Simulation summary

Q: What does hybrid DFT (HSE06) give for Ag1 Al1 O2 (I4̄2d, no. 122)?
A: The ΔEf is -1.98 eV/atom.

Q: What does MS1 give for MgCd2Ge3As6 (C2) (remark: doubtful: it includes the strain energy of another functional's geometry)?
A: The ΔEf is -0.11 eV/atom.

Task: estimate the TM result for Ba1 In1 N1 (P4/nmm, no. 129).
Answer: ΔEf -0.42 eV/atom

Q: What does DFT (PBEsol) give for C1 Si1 Sn1 Ta1 (R3m, no. 160)?
A: The ΔEf is 0.70 eV/atom.

Task: estimate the r2SCAN+rVV10 result for Cu1 Ge3 La1 (I4mm, no. 107).
Answer: ΔEf -0.46 eV/atom

Q: What does MACE-MPA-0 (machine-learned potential) give for Ag1 Ni1 Sn1 (P4/nmm, no. 129)?
A: The ΔEf is -0.04 eV/atom.

Task: estimate the vdW-DF-C09 result for Hg2 Mg1 Te5 Zn2 (I4̄m2, no. 119) (remark: doubtful: it includes the strain energy of another functional's geometry).
Answer: ΔEf -0.27 eV/atom

Task: estimate the TM result for Au1 Li1 Pd6 Pt4 (I4/mmm, no. 139) (remark: doubtful: it includes the strain energy of another functional's geometry).
Answer: ΔEf -0.10 eV/atom

Task: estimate the PET-OMat-S (machine-learned potential) result for W2InSi3 (P4mm).
Answer: ΔEf -0.03 eV/atom

Q: What does DFT (PBEsol) give for Cs4OBrI (I4mm)?
A: The ΔEf is -1.49 eV/atom.

Task: estimate the hybrid DFT (HSE06) result for Au1 Nb2 Pt1 (Cmmm, no. 65) (remark: doubtful: it includes the strain energy of another functional's geometry).
Answer: ΔEf -0.42 eV/atom

Task: estimate the LAK result for RhIn2 (Fm-3m).
Answer: ΔEf -0.39 eV/atom

Task: estimate the PET-OMat-S (machine-learned potential) result for Al1 In1 Pd2 Ti2 Zn2 (P4̄m2, no. 115).
Answer: ΔEf -0.43 eV/atom

Q: What does MS2 give for Al2 Cu2 Rh1 (P3m1, no. 156) (remark: doubtful: it includes the strain energy of another functional's geometry)?
A: The ΔEf is -0.34 eV/atom.

Task: estimate the PET-OMat-S (machine-learned potential) result for Sb1 V1 Zr1 (I4/mmm, no. 139).
Answer: ΔEf -0.44 eV/atom

Q: What does DFT (LDA) give for Pt2 Rh1 Y1 Zr2 (I4mm, no. 107) (remark: doubtful: it includes the strain energy of another functional's geometry)?
A: The ΔEf is -0.95 eV/atom.

Task: estimate the r2SCAN+SOC result for Ba1 Cu4 P2 (R3̄m, no. 166).
Answer: ΔEf -0.45 eV/atom

Task: estimate the MS2 result for LiZrIrGe (F-43m).
Answer: ΔEf -0.80 eV/atom

As measured, LiBF4 (orthorhombic) has a formation enthalpy of -1876 kJ/mol, or -3.241 eV/atom (298.15 K).
Task: estimate the PET-MAD-S 1.6 (machine-learned potential) result for LiBF4 (Cmcm).
Answer: ΔEf -3.19 eV/atom

Q: What does DFT (r2SCAN) give for Al1 N1 Ta1 (P4/nmm, no. 129)?
A: The ΔEf is -0.67 eV/atom.

Q: What does SOGGA give for LaTeF (P4/nmm)?
A: The ΔEf is -2.70 eV/atom.

Task: estimate the DFT (r2SCAN) result for Ge1 Pb1 Si4 (P3m1, no. 156).
Answer: ΔEf 0.22 eV/atom

Task: estimate the DFT (r2SCAN) result for Ni3 Pd1 Si4 (Amm2, no. 38).
Answer: ΔEf -0.40 eV/atom

Q: What does DFT (PBEsol) give for Nb1 O4 Sb4 Ta3 (P1, no. 1)?
A: The ΔEf is -1.13 eV/atom.

Task: estimate the vdW-DF2 result for scheelite-type LuVO₄ (I4₁/a, no. 88).
Answer: ΔEf -3.33 eV/atom

Task: estimate the PET-MAD-S 1.6+D3(BJ) (machine-learned potential) result for Bi1 Ca1 Cl1 Mg1 (R3̄m, no. 166).
Answer: ΔEf -1.47 eV/atom

Task: estimate the DFT (r2SCAN) result for Hf1 Mg3 Y2 (P4/mmm, no. 123).
Answer: ΔEf 0.01 eV/atom

Q: What does DFT (r2SCAN) give for Ba1 Cl1 N1 Sr1 (R3m, no. 160)?
A: The ΔEf is -1.65 eV/atom.

Q: What does SevenNet-0 (machine-learned potential) give for LuScInF7 (Amm2)?
A: The ΔEf is -3.56 eV/atom.

Task: estimate the DFT (r2SCAN) result for Lu2 O2 Se1 (P3̄m1, no. 164).
Answer: ΔEf -3.36 eV/atom

Task: estimate the DFT (r2SCAN) result for CsRb2Au3Sb2 (R-3m).
Answer: ΔEf -0.58 eV/atom

Task: estimate the r2SCAN+rVV10 result for Ca1 Ga2 Ni1 (Cmcm, no. 63).
Answer: ΔEf -0.53 eV/atom